Crystal, Symmetry, Functional, Remark, Result, expt.
InF3, "R-3c, #167", HSE06 hybrid DFT, -, "HSE06 lattice thermal conductivity in the a direction at room temperature from the phonon BTE 2.61 W m-1 K-1; κ_lat along the b axis at room temperature from the phonon Boltzmann equation in HSE06 2.61 W m-1 K-1; lattice thermal conductivity along the c axis at room temperature (BTE, HSE06) 3.49 W m-1 K-1; phonon mean free path at 50% cumulative lattice thermal conductivity at room temperature (BTE, HSE06) 8.1 nm; average isotopically pure lattice thermal conductivity at room temperature (BTE, HSE06) 2.90 W m-1 K-1; τ_4ph⁻¹/τ_tot⁻¹ for heat-carrying phonons at room temperature (HSE06, Boltzmann equation) 23.1 %", -
Hf2CN4, "P-3m1, #164", HSE06 hybrid DFT, -, "HSE06 lattice thermal conductivity in the a direction at room temperature from the phonon BTE 3.29 W m-1 K-1; κ_lat along the b axis at room temperature from the phonon Boltzmann equation in HSE06 3.29 W m-1 K-1; lattice thermal conductivity along the c axis at room temperature (BTE, HSE06) 3.27 W m-1 K-1; phonon mean free path at 50% cumulative lattice thermal conductivity at room temperature (BTE, HSE06) 7.7 nm; average isotopically pure lattice thermal conductivity at room temperature (BTE, HSE06) 3.29 W m-1 K-1; τ_4ph⁻¹/τ_tot⁻¹ for heat-carrying phonons at room temperature (HSE06, Boltzmann equation) 23.7 %", -
alpha-TeO2, P41212, HSE06 hybrid DFT, -, "HSE06 lattice thermal conductivity in the a direction at room temperature from the phonon BTE 3.10 W m-1 K-1; κ_lat along the b axis at room temperature from the phonon Boltzmann equation in HSE06 3.10 W m-1 K-1; lattice thermal conductivity along the c axis at room temperature (BTE, HSE06) 3.27 W m-1 K-1; phonon mean free path at 50% cumulative lattice thermal conductivity at room temperature (BTE, HSE06) 19.5 nm; average isotopically pure lattice thermal conductivity at room temperature (BTE, HSE06) 3.17 W m-1 K-1; τ_4ph⁻¹/τ_tot⁻¹ for heat-carrying phonons at room temperature (HSE06, Boltzmann equation) 7.8 %", "thermal conductivity = 3 W/(m K) (paratellurite, in the basal plane), thermal conductivity = 3 W/(m K) (paratellurite, single crystal)"
Mo2GaLiO8, "P-1, #2", HSE06 hybrid DFT, -, "HSE06 lattice thermal conductivity in the a direction at room temperature from the phonon BTE 1.43 W m-1 K-1; κ_lat along the b axis at room temperature from the phonon Boltzmann equation in HSE06 1.34 W m-1 K-1; lattice thermal conductivity along the c axis at room temperature (BTE, HSE06) 1.18 W m-1 K-1; phonon mean free path at 50% cumulative lattice thermal conductivity at room temperature (BTE, HSE06) 3.9 nm; average isotopically pure lattice thermal conductivity at room temperature (BTE, HSE06) 1.30 W m-1 K-1; τ_4ph⁻¹/τ_tot⁻¹ for heat-carrying phonons at room temperature (HSE06, Boltzmann equation) 24.3 %", -
Zr3Al3N, Fd-3m, HSE06 hybrid DFT, "without scattering by electrons; metallic, and in good metals electrons carry most of the heat; the lattice part leaves out scattering by electrons, so may be too high", "HSE06 lattice thermal conductivity in the a direction at room temperature from the phonon BTE 8.83 W m-1 K-1; κ_lat along the b axis at room temperature from the phonon Boltzmann equation in HSE06 8.83 W m-1 K-1; lattice thermal conductivity along the c axis at room temperature (BTE, HSE06) 8.83 W m-1 K-1; average isotopically pure lattice thermal conductivity at room temperature (BTE, HSE06) 9.22 W m-1 K-1; κL along the highest-κL direction (BTE, HSE06, 300 K) 8.83 W m-1 K-1", -
Mn2Sr2O5, "Pbam, #55", HSE06 hybrid DFT, without scattering by spins, "HSE06 lattice thermal conductivity in the a direction at room temperature from the phonon BTE 4.33 W m-1 K-1; κ_lat along the b axis at room temperature from the phonon Boltzmann equation in HSE06 4.01 W m-1 K-1; lattice thermal conductivity along the c axis at room temperature (BTE, HSE06) 6.24 W m-1 K-1; average isotopically pure lattice thermal conductivity at room temperature (BTE, HSE06) 4.88 W m-1 K-1; κL along the highest-κL direction (BTE, HSE06, 300 K) 6.24 W m-1 K-1", -
BaSr2P2O8, "R-3m, #166", HSE06 hybrid DFT, -, "HSE06 lattice thermal conductivity in the a direction at room temperature from the phonon BTE 1.21 W m-1 K-1; κ_lat along the b axis at room temperature from the phonon Boltzmann equation in HSE06 1.21 W m-1 K-1; lattice thermal conductivity along the c axis at room temperature (BTE, HSE06) 1.25 W m-1 K-1; phonon mean free path at 50% cumulative lattice thermal conductivity at room temperature (BTE, HSE06) 3.0 nm; average isotopically pure lattice thermal conductivity at room temperature (BTE, HSE06) 1.23 W m-1 K-1; τ_4ph⁻¹/τ_tot⁻¹ for heat-carrying phonons at room temperature (HSE06, Boltzmann equation) 23.5 %", -
chalcopyrite MgSiAs2, "I-42d, #122", HSE06 hybrid DFT, -, "HSE06 lattice thermal conductivity in the a direction at room temperature from the phonon BTE 19.93 W m-1 K-1; κ_lat along the b axis at room temperature from the phonon Boltzmann equation in HSE06 19.93 W m-1 K-1; lattice thermal conductivity along the c axis at room temperature (BTE, HSE06) 19.91 W m-1 K-1; phonon mean free path at 50% cumulative lattice thermal conductivity at room temperature (BTE, HSE06) 227.3 nm; average isotopically pure lattice thermal conductivity at room temperature (BTE, HSE06) 20.16 W m-1 K-1; Γ_4ph/Γ_total of heat-carrying phonons (HSE06, 300 K) 11 %", -
Ni2LiO4, "Imma, #74", HSE06 hybrid DFT, without scattering by spins, "HSE06 lattice thermal conductivity in the a direction at room temperature from the phonon BTE 28.00 W m-1 K-1; κ_lat along the b axis at room temperature from the phonon Boltzmann equation in HSE06 34.13 W m-1 K-1; lattice thermal conductivity along the c axis at room temperature (BTE, HSE06) 26.95 W m-1 K-1; average isotopically pure lattice thermal conductivity at room temperature (BTE, HSE06) 30.71 W m-1 K-1; κL along the highest-κL direction (BTE, HSE06, 300 K) 34.13 W m-1 K-1", -
TiSc2O5, "Cmc2_1, #36", HSE06 hybrid DFT, -, "HSE06 lattice thermal conductivity in the a direction at room temperature from the phonon BTE 9.91 W m-1 K-1; κ_lat along the b axis at room temperature from the phonon Boltzmann equation in HSE06 7.99 W m-1 K-1; lattice thermal conductivity along the c axis at room temperature (BTE, HSE06) 9.61 W m-1 K-1; phonon mean free path at 50% cumulative lattice thermal conductivity at room temperature (BTE, HSE06) 49.9 nm; average isotopically pure lattice thermal conductivity at room temperature (BTE, HSE06) 9.18 W m-1 K-1; τ_4ph⁻¹/τ_tot⁻¹ for heat-carrying phonons at room temperature (HSE06, Boltzmann equation) 7.0 %", -
WMo2O6, P42/mnm, HSE06 hybrid DFT, without scattering by spins, "HSE06 lattice thermal conductivity in the a direction at room temperature from the phonon BTE 8.69 W m-1 K-1; κ_lat along the b axis at room temperature from the phonon Boltzmann equation in HSE06 8.69 W m-1 K-1; lattice thermal conductivity along the c axis at room temperature (BTE, HSE06) 5.96 W m-1 K-1; average isotopically pure lattice thermal conductivity at room temperature (BTE, HSE06) 7.88 W m-1 K-1; κL along the highest-κL direction (BTE, HSE06, 300 K) 8.69 W m-1 K-1", -
Sc2S3, "Fddd, #70", HSE06 hybrid DFT, -, "HSE06 lattice thermal conductivity in the a direction at room temperature from the phonon BTE 5.35 W m-1 K-1; κ_lat along the b axis at room temperature from the phonon Boltzmann equation in HSE06 5.13 W m-1 K-1; lattice thermal conductivity along the c axis at room temperature (BTE, HSE06) 4.99 W m-1 K-1; phonon mean free path at 50% cumulative lattice thermal conductivity at room temperature (BTE, HSE06) 55.8 nm; average isotopically pure lattice thermal conductivity at room temperature (BTE, HSE06) 5.17 W m-1 K-1; τ_4ph⁻¹/τ_tot⁻¹ for heat-carrying phonons at room temperature (HSE06, Boltzmann equation) 3.7 %", -
CaAl2P2, P63/mmc, HSE06 hybrid DFT, -, "HSE06 lattice thermal conductivity in the a direction at room temperature from the phonon BTE 17.72 W m-1 K-1; κ_lat along the b axis at room temperature from the phonon Boltzmann equation in HSE06 17.72 W m-1 K-1; lattice thermal conductivity along the c axis at room temperature (BTE, HSE06) 11.68 W m-1 K-1; phonon mean free path at 50% cumulative lattice thermal conductivity at room temperature (BTE, HSE06) 38.2 nm; average isotopically pure lattice thermal conductivity at room temperature (BTE, HSE06) 15.97 W m-1 K-1; τ_4ph⁻¹/τ_tot⁻¹ for heat-carrying phonons at room temperature (HSE06, Boltzmann equation) 6.7 %", -
Ho2GeCl2, "P-3m1, #164", HSE06+D3, -, "HSE06 lattice thermal conductivity in the a direction at room temperature from the phonon BTE 7.94 W m-1 K-1; κ_lat along the b axis at room temperature from the phonon Boltzmann equation in HSE06 7.94 W m-1 K-1; lattice thermal conductivity along the c axis at room temperature (BTE, HSE06) 1.16 W m-1 K-1; τ_4ph⁻¹/τ_tot⁻¹ for heat-carrying phonons at room temperature (HSE06, Boltzmann equation) 6.2 %; κL along the highest-κL direction (BTE, HSE06, 300 K) 7.94 W m-1 K-1; phonon mean free path at 50% cumulative lattice thermal conductivity at room temperature (BTE, HSE06) 30.0 nm", -
TmCuTe2, P3m1, HSE06 hybrid DFT, -, "HSE06 lattice thermal conductivity in the a direction at room temperature from the phonon BTE 2.92 W m-1 K-1; κ_lat along the b axis at room temperature from the phonon Boltzmann equation in HSE06 2.92 W m-1 K-1; lattice thermal conductivity along the c axis at room temperature (BTE, HSE06) 2.33 W m-1 K-1; phonon mean free path at 50% cumulative lattice thermal conductivity at room temperature (BTE, HSE06) 56.2 nm; average isotopically pure lattice thermal conductivity at room temperature (BTE, HSE06) 2.74 W m-1 K-1; τ_4ph⁻¹/τ_tot⁻¹ for heat-carrying phonons at room temperature (HSE06, Boltzmann equation) 12.0 %", -
CdMg2O3, "P-3m1, #164", HSE06 hybrid DFT, -, "HSE06 lattice thermal conductivity in the a direction at room temperature from the phonon BTE 10.78 W m-1 K-1; κ_lat along the b axis at room temperature from the phonon Boltzmann equation in HSE06 10.78 W m-1 K-1; lattice thermal conductivity along the c axis at room temperature (BTE, HSE06) 7.20 W m-1 K-1; phonon mean free path at 50% cumulative lattice thermal conductivity at room temperature (BTE, HSE06) 13.7 nm; average isotopically pure lattice thermal conductivity at room temperature (BTE, HSE06) 9.85 W m-1 K-1; τ_4ph⁻¹/τ_tot⁻¹ for heat-carrying phonons at room temperature (HSE06, Boltzmann equation) 7.7 %", -
Zn4Se3S, "P-43m, #215", HSE06 hybrid DFT, -, "HSE06 lattice thermal conductivity in the a direction at room temperature from the phonon BTE 16.06 W m-1 K-1; κ_lat along the b axis at room temperature from the phonon Boltzmann equation in HSE06 16.06 W m-1 K-1; lattice thermal conductivity along the c axis at room temperature (BTE, HSE06) 16.06 W m-1 K-1; phonon mean free path at 50% cumulative lattice thermal conductivity at room temperature (BTE, HSE06) 194.4 nm; average isotopically pure lattice thermal conductivity at room temperature (BTE, HSE06) 16.76 W m-1 K-1; τ_4ph⁻¹/τ_tot⁻¹ for heat-carrying phonons at room temperature (HSE06, Boltzmann equation) 13.8 %", -
ZrMgN2, "P3m1, #156", HSE06 hybrid DFT, -, "HSE06 lattice thermal conductivity in the a direction at room temperature from the phonon BTE 24.24 W m-1 K-1; κ_lat along the b axis at room temperature from the phonon Boltzmann equation in HSE06 24.24 W m-1 K-1; lattice thermal conductivity along the c axis at room temperature (BTE, HSE06) 18.91 W m-1 K-1; phonon mean free path at 50% cumulative lattice thermal conductivity at room temperature (BTE, HSE06) 63.9 nm; average isotopically pure lattice thermal conductivity at room temperature (BTE, HSE06) 23.28 W m-1 K-1; τ_4ph⁻¹/τ_tot⁻¹ for heat-carrying phonons at room temperature (HSE06, Boltzmann equation) 5.3 %", -
Pb3GeO5, P21, HSE06 hybrid DFT, -, "HSE06 lattice thermal conductivity in the a direction at room temperature from the phonon BTE 0.68 W m-1 K-1; κ_lat along the b axis at room temperature from the phonon Boltzmann equation in HSE06 0.66 W m-1 K-1; lattice thermal conductivity along the c axis at room temperature (BTE, HSE06) 0.86 W m-1 K-1; phonon mean free path at 50% cumulative lattice thermal conductivity at room temperature (BTE, HSE06) 6.3 nm; average isotopically pure lattice thermal conductivity at room temperature (BTE, HSE06) 0.74 W m-1 K-1; τ_4ph⁻¹/τ_tot⁻¹ for heat-carrying phonons at room temperature (HSE06, Boltzmann equation) 22.6 %", -
FeBa2TlO5, "Cmc2_1, #36", HSE06 hybrid DFT, without scattering by spins, "HSE06 lattice thermal conductivity in the a direction at room temperature from the phonon BTE 2.83 W m-1 K-1; κ_lat along the b axis at room temperature from the phonon Boltzmann equation in HSE06 0.99 W m-1 K-1; lattice thermal conductivity along the c axis at room temperature (BTE, HSE06) 1.14 W m-1 K-1; average isotopically pure lattice thermal conductivity at room temperature (BTE, HSE06) 1.65 W m-1 K-1; κL along the highest-κL direction (BTE, HSE06, 300 K) 2.83 W m-1 K-1", -
Al3Os, "P4_2/mnm, #136", HSE06 hybrid DFT, -, "HSE06 lattice thermal conductivity in the a direction at room temperature from the phonon BTE 12.25 W m-1 K-1; κ_lat along the b axis at room temperature from the phonon Boltzmann equation in HSE06 12.25 W m-1 K-1; lattice thermal conductivity along the c axis at room temperature (BTE, HSE06) 9.35 W m-1 K-1; phonon mean free path at 50% cumulative lattice thermal conductivity at room temperature (BTE, HSE06) 89.1 nm; average isotopically pure lattice thermal conductivity at room temperature (BTE, HSE06) 11.36 W m-1 K-1; τ_4ph⁻¹/τ_tot⁻¹ for heat-carrying phonons at room temperature (HSE06, Boltzmann equation) 3.2 %", -
CrMgSrF7, "P2_1/c, #14", HSE06 hybrid DFT, without scattering by spins, "HSE06 lattice thermal conductivity in the a direction at room temperature from the phonon BTE 1.00 W m-1 K-1; κ_lat along the b axis at room temperature from the phonon Boltzmann equation in HSE06 1.21 W m-1 K-1; lattice thermal conductivity along the c axis at room temperature (BTE, HSE06) 1.39 W m-1 K-1; average isotopically pure lattice thermal conductivity at room temperature (BTE, HSE06) 1.21 W m-1 K-1; κL along the highest-κL direction (BTE, HSE06, 300 K) 1.41 W m-1 K-1", -
ScGaB2O6, "R-3, #148", HSE06 hybrid DFT, -, "HSE06 lattice thermal conductivity in the a direction at room temperature from the phonon BTE 14.52 W m-1 K-1; κ_lat along the b axis at room temperature from the phonon Boltzmann equation in HSE06 14.52 W m-1 K-1; lattice thermal conductivity along the c axis at room temperature (BTE, HSE06) 12.24 W m-1 K-1; phonon mean free path at 50% cumulative lattice thermal conductivity at room temperature (BTE, HSE06) 37.6 nm; average isotopically pure lattice thermal conductivity at room temperature (BTE, HSE06) 13.97 W m-1 K-1; τ_4ph⁻¹/τ_tot⁻¹ for heat-carrying phonons at room temperature (HSE06, Boltzmann equation) 3.0 %", -
anosovite-type Ta3N5, -, HSE06 hybrid DFT, -, "HSE06 lattice thermal conductivity in the a direction at room temperature from the phonon BTE 17.88 W m-1 K-1; κ_lat along the b axis at room temperature from the phonon Boltzmann equation in HSE06 11.69 W m-1 K-1; lattice thermal conductivity along the c axis at room temperature (BTE, HSE06) 14.76 W m-1 K-1; phonon mean free path at 50% cumulative lattice thermal conductivity at room temperature (BTE, HSE06) 79.2 nm; average isotopically pure lattice thermal conductivity at room temperature (BTE, HSE06) 14.78 W m-1 K-1; τ_4ph⁻¹/τ_tot⁻¹ for heat-carrying phonons at room temperature (HSE06, Boltzmann equation) 5.1 %", -
V2Mg3O8, "Cmce, #64", HSE06 hybrid DFT, -, "HSE06 lattice thermal conductivity in the a direction at room temperature from the phonon BTE 7.19 W m-1 K-1; κ_lat along the b axis at room temperature from the phonon Boltzmann equation in HSE06 7.32 W m-1 K-1; lattice thermal conductivity along the c axis at room temperature (BTE, HSE06) 8.69 W m-1 K-1; phonon mean free path at 50% cumulative lattice thermal conductivity at room temperature (BTE, HSE06) 40.4 nm; average isotopically pure lattice thermal conductivity at room temperature (BTE, HSE06) 7.77 W m-1 K-1; τ_4ph⁻¹/τ_tot⁻¹ for heat-carrying phonons at room temperature (HSE06, Boltzmann equation) 3.9 %", -
Sc2CaO4, "Pnma, #62", HSE06 hybrid DFT, -, "HSE06 lattice thermal conductivity in the a direction at room temperature from the phonon BTE 4.68 W m-1 K-1; κ_lat along the b axis at room temperature from the phonon Boltzmann equation in HSE06 11.07 W m-1 K-1; lattice thermal conductivity along the c axis at room temperature (BTE, HSE06) 4.64 W m-1 K-1; phonon mean free path at 50% cumulative lattice thermal conductivity at room temperature (BTE, HSE06) 19.8 nm; average isotopically pure lattice thermal conductivity at room temperature (BTE, HSE06) 6.83 W m-1 K-1; τ_4ph⁻¹/τ_tot⁻¹ for heat-carrying phonons at room temperature (HSE06, Boltzmann equation) 9.3 %", -
Mg2SeS, "P-4m2, #115", HSE06 hybrid DFT, -, "HSE06 lattice thermal conductivity in the a direction at room temperature from the phonon BTE 21.17 W m-1 K-1; κ_lat along the b axis at room temperature from the phonon Boltzmann equation in HSE06 21.17 W m-1 K-1; lattice thermal conductivity along the c axis at room temperature (BTE, HSE06) 16.54 W m-1 K-1; phonon mean free path at 50% cumulative lattice thermal conductivity at room temperature (BTE, HSE06) 98.1 nm; average isotopically pure lattice thermal conductivity at room temperature (BTE, HSE06) 20.94 W m-1 K-1; τ_4ph⁻¹/τ_tot⁻¹ for heat-carrying phonons at room temperature (HSE06, Boltzmann equation) 10.5 %", -
Cs2LiLaB2O6, "Pbcm, #57", HSE06 hybrid DFT, -, "HSE06 lattice thermal conductivity in the a direction at room temperature from the phonon BTE 0.61 W m-1 K-1; κ_lat along the b axis at room temperature from the phonon Boltzmann equation in HSE06 0.76 W m-1 K-1; lattice thermal conductivity along the c axis at room temperature (BTE, HSE06) 1.02 W m-1 K-1; phonon mean free path at 50% cumulative lattice thermal conductivity at room temperature (BTE, HSE06) 3.5 nm; average isotopically pure lattice thermal conductivity at room temperature (BTE, HSE06) 0.81 W m-1 K-1; τ_4ph⁻¹/τ_tot⁻¹ for heat-carrying phonons at room temperature (HSE06, Boltzmann equation) 20.6 %", -
α-GaAgO2, -, HSE06 hybrid DFT, -, "HSE06 lattice thermal conductivity in the a direction at room temperature from the phonon BTE 18.93 W m-1 K-1; κ_lat along the b axis at room temperature from the phonon Boltzmann equation in HSE06 18.93 W m-1 K-1; lattice thermal conductivity along the c axis at room temperature (BTE, HSE06) 28.34 W m-1 K-1; phonon mean free path at 50% cumulative lattice thermal conductivity at room temperature (BTE, HSE06) 45.0 nm; average isotopically pure lattice thermal conductivity at room temperature (BTE, HSE06) 22.34 W m-1 K-1; τ_4ph⁻¹/τ_tot⁻¹ for heat-carrying phonons at room temperature (HSE06, Boltzmann equation) 14.2 %", -
InSe3, "P1, #1", HSE06+D3, -, "HSE06 lattice thermal conductivity in the a direction at room temperature from the phonon BTE 2.12 W m-1 K-1; κ_lat along the b axis at room temperature from the phonon Boltzmann equation in HSE06 0.60 W m-1 K-1; lattice thermal conductivity along the c axis at room temperature (BTE, HSE06) 0.84 W m-1 K-1; τ_4ph⁻¹/τ_tot⁻¹ for heat-carrying phonons at room temperature (HSE06, Boltzmann equation) 9.9 %; κL along the highest-κL direction (BTE, HSE06, 300 K) 2.12 W m-1 K-1; phonon mean free path at 50% cumulative lattice thermal conductivity at room temperature (BTE, HSE06) 12.0 nm", -
YScO3, Pnma, HSE06 hybrid DFT, -, "HSE06 lattice thermal conductivity in the a direction at room temperature from the phonon BTE 3.54 W m-1 K-1; κ_lat along the b axis at room temperature from the phonon Boltzmann equation in HSE06 3.19 W m-1 K-1; lattice thermal conductivity along the c axis at room temperature (BTE, HSE06) 3.04 W m-1 K-1; phonon mean free path at 50% cumulative lattice thermal conductivity at room temperature (BTE, HSE06) 22.5 nm; average isotopically pure lattice thermal conductivity at room temperature (BTE, HSE06) 3.26 W m-1 K-1; τ_4ph⁻¹/τ_tot⁻¹ for heat-carrying phonons at room temperature (HSE06, Boltzmann equation) 16.7 %", "YScO3 (cubic sesquioxide, Ia-3): thermal conductivity = 4.1 W/(m K) (single crystal, undoped)"
ZrAgKTe3, "P2_1/m, #11", HSE06 hybrid DFT, -, "HSE06 lattice thermal conductivity in the a direction at room temperature from the phonon BTE 0.45 W m-1 K-1; κ_lat along the b axis at room temperature from the phonon Boltzmann equation in HSE06 1.50 W m-1 K-1; lattice thermal conductivity along the c axis at room temperature (BTE, HSE06) 0.64 W m-1 K-1; phonon mean free path at 50% cumulative lattice thermal conductivity at room temperature (BTE, HSE06) 13.1 nm; average isotopically pure lattice thermal conductivity at room temperature (BTE, HSE06) 0.94 W m-1 K-1; τ_4ph⁻¹/τ_tot⁻¹ for heat-carrying phonons at room temperature (HSE06, Boltzmann equation) 10.5 %", -